DFT results

*NH3 + *F → *NH2 + *HF on the mixed Ni/Si-terminated NiSi(111) surface by harmonic transition-state theory on optB88-vdW//rev-vdW-DF2 (remark: the same calculation in rev-vdW-DF2 missed its lab check on barriers) → log10 of the forward rate constant in s⁻¹ (200 °C, per site at unit coverages) -2.2, log10 of the forward rate constant in s⁻¹ (300 °C, per site at unit coverages) 0.3, log10 of the forward rate constant in s⁻¹ (400 °C, per site at unit coverages) 2.1
N dangling bond (backed by two Si) with added H near the interface of nitrided SiO2 on Si(001), within non-crystalline SiO2, 2.0 Å from interface no. 2 by r²SCAN (remark: one site in one model; a lower structure may be missing; the same calculation in HSE06 missed its lab check) → passivation reaction energy (negative if exothermic) exchanging atoms with H2 molecules (Fermi level at mid-gap of Si) -1.91 eV
Al(CH3)3 adsorbed on Al/Ni-terminated NiAl(110) precovered with 8.5 CO per nm², 0.94 nm² cell by r²SCAN+rVV10//rev-vdW-DF2 (remark: the same calculation in rev-vdW-DF2 missed its lab check on clean surfaces; it may split as it lands; it binds differently on the clean surface) → change in adsorption energy from the clean surface (positive if weaker) 0.66 eV
the gas-phase oxidative addition Ir(CH2CHCH2)(CO)2 + NH3 → IrH(CH2CHCH2)(NH2)(CO)2 by CCSD(T)//ωB97X-D3(BJ) (remark: the same calculation in ωB97M-V missed its lab check on transition metals' reaction enthalpies; a species has a lower, rearranged form) → reaction enthalpy at 298 K 39.6 kJ/mol
Si(111), with one Cl on each top Si atom, etch step Cl2(g) → Cl (held as an anion, near the surface but with no covalent bond to it) + Cl (on its neighbour Si and the site's own Si), with the surface's Si-Si (the named bond) parted (the first reaction of Cl2 near the Si-Si back bond of (*Si)2SiCl2; once the site has reacted with 1 Cl2), 1.15 nm² cell by HSE06-D3(BJ)//r²SCAN+rVV10 (remark: not checked against measurements; an adsorbed atom starts beneath the surface; includes the strain of a crowded layer) → adsorption energy before reaction (negative if bound) -0.21 eV, reaction energy (from the separated reactants to the product) 0.11 eV
Ru(tmm)(CO)3 adsorbed on Al-terminated RuAl(100), tmm: trimethylenemethane by RPBE//rev-vdW-DF2 (remark: the same calculation in rev-vdW-DF2 missed its lab check) → adsorption energy (negative if bound) -0.26 eV, formation energy (against Ru(s), CH4(g), H2O(g) and H2(g)) 10.55 eV
O-vacancy defect in low-density a-InGaZnO4 (5.24 g cm⁻³), sample mean by r²SCAN + transition-state theory (remark: a learned potential made the glass; not checked against measurements) → log10 of the defect's diffusivity in cm²/s (at 100 °C, Fermi level at the conduction band minimum, with trapping at charge 0) -22.3, log10 of the defect's diffusivity in cm²/s (at 200 °C, Fermi level at the conduction band minimum, with trapping at charge 0) -17.8, log10 of the defect's diffusivity in cm²/s (at 300 °C, Fermi level at the conduction band minimum, with trapping at charge 0) -14.9, log10 of the defect's diffusivity in cm²/s (at 400 °C, Fermi level at the conduction band minimum, with trapping at charge 0) -12.9
extra Mo atom in porous organosilicate glass (SiCOH) with two methyl groups to three Si, charge state 0, averaged over cells by HSE06 on r²SCAN geometries (remark: not checked against measurements; the glass is a bond-switching model; a saddle is unconfirmed) → barrier to migrate 10 Å from its lowest site 2.52 eV